{"compound": "gas-phase reaction Al(CH3CH(CH2)CH3)2Cp → AlH(CH3CH(CH2)CH3)Cp + CH3C(CH2)CH3", "method": "transition-state theory on PBE0-D3(BJ) with Lindemann falloff", "remark": "the same calculation in ωB97M-V missed its lab check on main-group rates", "log10 of the rate constant in s⁻¹ at 300 °C in 100 Pa of N2": 1.3}
{"compound": "gas-phase dissociative ionization e⁻ + MgMeCl → MgCl⁺ + CH3 + 2 e⁻", "method": "ωB97M-V//ωB97X-D3(BJ)", "remark": "not checked against measurements", "thermochemical onset at 0 K [eV]": 10.45}